Al$_{4}$Ga$_{2}$P$_{3}$Sb$_{3}$ [P$\bar{4}$m2, #115] was studied in r2SCAN, where its lattice constant a equals 4.107 angstrom and its c-axis lattice parameter equals 17.47 angstrom.
Cd-site Se (SeCd) in chalcopyrite cadmium tin arsenide (1 out of 8) was studied in HSE06 (remark: doubtful: it includes the strain energy of another functional's geometry), where its substitution energy equals 2.0 eV.